DFT results

hexagonal InAlO3 (10-10) surface (P63/mmc, hexagonal), 8.5 Å thick / PBE+D3 (remark: doubtful: it includes the strain energy of another functional's geometry) / surface energy 1.25 J/m²
Sn3Ge2Si (P3m1) / PBEsol / lowest optical phonon at the zone centre (negative if imaginary) 33.63 cm⁻¹
hexagonal Nb2CO (P-62m, hexagonal) / r2SCAN (remark: doubtful: it includes the strain energy of another functional's geometry) / formation energy -1.32 eV per atom
rhombohedral Zn3NiTiSiO8 (R3m, rhombohedral) / PBEsol / formation energy -1.94 eV per atom